crystal, space group, functional, result
MgSc3O, Pm-3m, r2SCAN+rVV10, ΔE_f -1.37 eV atom⁻¹
CaBiAsO6, P312, PBEsol, lowest optical phonon frequency at Γ (imaginary shown as negative) 103.1 cm⁻¹; direction-averaged optical dielectric constant 4.379; mean long-wavelength refractive index 2.093; birefringence (n_e − n_o) -0.360